r²SCAN predicts that Sc4Si5Ge3 (space group Cm) has a mean distance from the Sc site to its 10 nearest neighbours of 2.852 Å.